Calculated properties

| Crystal | Space group | Case | Theory | Remark | Energy of substitution [eV] |
|---|---|---|---|---|---|
| Ge5 Si3 | P-4m2 | P substituting for Ge (site 3 of 3), 1 in 20 | LDA | doubtful: it includes the strain energy of another functional's geometry | 0.44 |
| hexagonal PdTe | - | Zr substituting for Pd, 1 in 16 | r²SCAN | - | -1.07 |
| Cs3 O4 Pt1 | I4/mmm | Se substituting for O, 1 in 16 | HSE06 | doubtful: the cells may differ in a second way, such as a distortion that only some of them made, so their differences needn't come from the stated change | 0.82 |
| Sc10In3Te3 | P-62m | Ga substituting for In, 1 in 6 | PET-MAD-S 1.6 (machine-learned potential) | - | -0.47 |
| tungstenite (WS<sub>2</sub>) | P6<sub>3</sub>/mmc | Si substituting for W, 1 in 8 | r2SCAN+rVV10 | - | 4.28 |
| Bi1 La1 Te1 | P4/nmm | I substituting for Te, 1 in 8 | MS2 | doubtful: it includes the strain energy of another functional's geometry | -0.45 |
| Mn1 Se1 | Pmm2 | Ga substituting for Mn (7-fold site), 1 in 12 | HSE06 | doubtful: it includes the strain energy of another functional's geometry | 2.39 |
| O6 Pt2 Rh1 Zn1 | Cmmm | Au substituting for Pt, 1 in 6 | vdW-DF-cx | doubtful: it includes the strain energy of another functional's geometry | 2.17 |
| orthorhombic perovskite SrHfO<sub>3</sub> | Pnma | Mn substituting for Hf, 1 in 8 | r2SCAN+rVV10 | - | 5.47 |
| Na2NiH4 | I4/mmm | Zn substituting for Ni, 1 in 9 | HSE06 | doubtful: it includes the strain energy of another functional's geometry | 0.72 |
| Cu2CdSiSSe3 | Cm | Cl substituting for S, 1 in 4 | r²SCAN | - | 1.56 |
| Ge2 Ni1 Si2 Ti3 | Pm | Mn substituting for Ni, 1 in 4 | r²SCAN | - | 0.16 |
| Cd1 Te8 Zn7 | Cm | In substituting for Zn (site 6 of 7), 1 in 21 | GGA-PBEsol | doubtful | 1.11 |
| C8 Si5 Ti3 | Pm | N substituting for C (site 3 of 8), 1 in 16 | PET-OMat-S (machine-learned potential) | - | -2.66 |
| Sc4NS | C2/m | Cl substituting for N, 1 in 6 | PET-OMat-S (machine-learned potential) | - | 1.44 |
| zinc-blende HgS | - | Pt substituting for Hg, 1 in 16 | r²SCAN | - | 1.46 |